Computed values

crystal	symmetry	case	functional	result
cubic NiSi2	#225	indium at the silicon position (In_Si), sublattice concentration 1/16	PBE	lattice constant a 5.497 Å; mean distance from the doped site to its 4 nearest neighbours 2.493 Å; change in volume per atom 2.926 %
SnGe2SeTe2	Cm	neutral Te vacancy (site 2 of 2), 24-atom cell	r²SCAN	mean outward shift of the defect site's first shell of neighbours -0.468 Å; largest shift of a host atom 2.245 Å
rhombohedral TaNbC2	#166	-	PBE	density of states within about 0.2 eV of the Fermi level 0.331 states/eV per atom; mean Fermi velocity 7.701 10⁵ m/s
rock salt InAs (001)	-	t_film = 14.4 Å	LDA	density of states within about 0.2 eV of the Fermi level 0.649 states/eV per atom